S₂Se₆Sn₃Ta in P3m1, at p = 4.5 GPa | rev-vdW-DF2 | DOS within ~0.4 eV of EF: 0.230 states/eV per atom
N₈Ti₃Y₅ in I4/mmm, C2/m site ordering, fraction of unlike pairs = 58% | PBEsol | DOS within ~0.4 eV of EF: 0.267 states/eV per atom | Voigt–Reuss–Hill shear modulus: 146.1 GPa | VRH Young's modulus: 353.7 GPa | relative energy E_rel (reference: R3̄m ordering): 75.34 meV/atom | VRH Poisson's ratio: 0.210 | vL (polycrystal): 8.226 km/s
KCrF6 in R-3, spins up-up-down | SOGGA | DOS within ~0.4 eV of EF: 0.519 states/eV per atom | degree of spin polarisation around EF: 32.39 % | largest local magnetic moment (spin contribution): 0.978 Bohr magnetons | energy relative to the ferromagnetically initialized state: 21.24 meV per Cr atom
Al9Tl3N2 in P-3m1 | MS-B86bl | DOS within ~0.4 eV of EF: 0.346 states/eV per atom